Simulation summary

Q: What does DD-PBE0 on HSE06 geometries give for the (Mg(In) + Al(In)) complex in bixbyite In2O3 in No. 206 (charge 0, spin 1/2, on the In site with 6 O at a mean 2.18 Å and the In site with 6 O at a mean 2.19 Å, about C1 symmetry, nucleus: In with 6 O at 2.13 to 2.35 Å, 2.35 Å from the atom with the most spin) (remark: a lower, rearranged state exists; the isotropic part lacks core polarization)?
A: The ¹¹⁵In isotropic hyperfine constant is -36.7 MHz and the ¹¹⁵In dipolar hyperfine coupling T (A∥ = A_iso + 2T) is -1.96 MHz.